Calculated properties

Crystal & Space group & Case & Method & Remark & Result \\
\hline
CsCdIn$_{2}$Cl$_{5}$ & I4/mcm, No. 140 & - & r2SCAN+rVV10 & - & E$_{hull}$ 53 meV/atom; E$_{coh}$ per atom 2.99 eV per atom; D$_{calc}$ 4.08 g/cm³ \\
LaPtAg$_{2}$ & Cmcm, No. 63 & - & r2SCAN & - & theoretical electronic band gap E$_{g}$ with SOC included 0.00 eV \\
WRu5Ga4 & P4/mmm & - & r2SCAN & - & Ga 4p electron count per atom (filled states) 2.0; gallium 4p band centre (filled states only, Fermi level at zero) -4.09 eV \\
Mn$_{4}$AlGeC$_{2}$ & P$\bar{6}$m2, No. 187 & - & r2SCAN & - & average volume per atom 11.2 Å³ per atom \\
Sc$_{3}$Hg$_{4}$Cd & R$\bar{3}$m, No. 166 & - & r2SCAN & - & mean Bader charge on scandium atoms 1.56 e; mean Bader charge on mercury atoms -1.19 e; mean Bader charge on cadmium atoms 0.11 e \\
Fe$_{3}$Pt & Pmmm, No. 47 & - & r2SCAN & - & magnitude of the Pt spin magnetic moment with spin-orbit coupling 0.46 Bohr magnetons; net spin moment μ$_{S}$ from a spin-orbit calculation 9.23 μB per formula unit \\
Ca2MgTeO6 & C2/m & - & r2SCAN & - & electron effective mass along b 0.47 m_e; m$_{e}$* at 12° from the (100) plane normal 0.58 m_e; electron m* at 12° relative to the c axis 0.67 m_e \\
Y$_{12}$Ni$_{5}$In & Immm, No. 71 & - & r2SCAN & - & mean Bader charge on yttrium atoms 1.08 e; mean Bader charge on nickel atoms -2.08 e; mean Bader charge on indium atoms -2.52 e \\
TaFeNi$_{14}$ & P4/mmm, No. 123 & - & r2SCAN & - & mean Bader charge on tantalum atoms 1.31 e; mean Bader charge on iron atoms 0.60 e; mean Bader charge on nickel atoms -0.14 e \\
AgSnAsS4 & Imma & - & HSE06 & - & theoretical minimum direct band gap 1.42 eV; theoretical electronic band gap E$_{g}$ with SOC included 0.97 eV; theoretical SOC-corrected minimum direct gap 1.42 eV \\
LaBi2O4I & P4/mmm & - & r2SCAN shifted to the HSE06 gap & - & theoretical absorption edge offset above E$_{g}$ 0.46 eV; threshold energy for direct absorption of 10 per micrometer 3.44 eV; α at 589 nm (direct transitions only) 0.00 per μm; ideal solar cell efficiency for a 0.5 μm thick absorber with direct absorption only 10.2 % \\
Pu2SeF4 & R-3m & - & r2SCAN & - & hole effective density of states (Nv) at 300 K 8.5e+19 cm^-3; splitting between the top valence band and the next same-spin band 0.00 eV; absolute energy difference between the majority- and minority-spin VBMs 1.32 eV \\
Fe$_{4}$CoSi & P4/mmm, No. 123 & - & r2SCAN & - & Fe 3d partial density of states at the Fermi level per eV per Fe atom 0.55; Co 3d partial density of states at the Fermi level per eV per Co atom 0.46; Si 3p partial density of states at the Fermi level per eV per Si atom 0.10 \\
Ba2Ag2Al3 & C2/m & - & r2SCAN & - & elastic modulus c$_{11}$ 63.3 GPa; elastic modulus c$_{12}$ 16.7 GPa; elastic modulus c$_{13}$ 20.1 GPa; elastic modulus c$_{22}$ 84.4 GPa; elastic modulus c$_{23}$ 22.4 GPa; elastic modulus c$_{33}$ 73.2 GPa \\
NiAl8 & I4/mmm & - & r2SCAN & metallic, and in good metals electrons carry most of the heat & B/G ratio 2.56; longitudinal sound velocity 6.90 km s⁻¹; v$_{t}$ 3.50 km s⁻¹; Debye sound velocity v$_{D}$ 3.92 km s⁻¹; θ$_{D}$ 473 K; minimum lattice thermal conductivity 1.3 W/(m·K) \\
In$_{6}$Ga$_{2}$Bi & C2/m, No. 12 & - & r2SCAN & - & bulk resistivity times mean free path along the axis where the product is largest 15.2 ×10⁻¹⁶ Ω m² \\
V$_{2}$OF$_{7}$ & Cm, No. 8 & - & r2SCAN+U+rVV10 & - & effective mass of electrons normal to the (100) plane 3.7 m_e; electron effective mass along b 40 m_e \\
CrPd$_{5}$ & P$\bar{6}$2m, No. 189 & - & r2SCAN & - & elastic modulus c$_{11}$ 239 GPa; elastic modulus c$_{12}$ 166 GPa; elastic modulus c$_{13}$ 114 GPa; elastic modulus c$_{33}$ 267 GPa; elastic modulus c$_{44}$ 27.0 GPa \\
C$_{24}$H$_{24}$MnN$_{2}$O$_{8}$ & P$\bar{1}$, No. 2 & - & r2SCAN+rVV10 & - & conduction-band effective mass 8.00 m_e \\
C$_{10}$H$_{10}$MnN$_{8}$O$_{6}$ & P$\bar{1}$, No. 2 & - & HSE06 & - & theoretical minimum direct band gap 4.35 eV \\
SrIrO$_{3}$ & R$\bar{3}$c, No. 167 & - & r2SCAN & - & saturation magnetization 0.19 T; spin polarization ratio at the Fermi level -90 % \\
Mg$_{2}$Rh$_{2}$In$_{3}$ & C2/m, No. 12 & - & r2SCAN & - & interband contribution to ε$_{2}$ at 0.5 eV 55; interband contribution to ε$_{2}$ at 0.75 eV 35; interband contribution to ε$_{2}$ at 1 eV 28; interband contribution to ε$_{2}$ at 1.25 eV 21; interband contribution to ε$_{2}$ at 1.5 eV 19; interband contribution to ε$_{2}$ at 2 eV 17 \\
NaPb$_{2}$IrO$_{6}$ & R3, No. 146 & - & r2SCAN & - & average volume per atom 13.8 Å³ per atom \\
MgIrAl & P$\bar{6}$2m, No. 189 & 193Ir Mössbauer spectrum & r2SCAN & - & average isomer shift relative to Ir metal 1.60 mm/s \\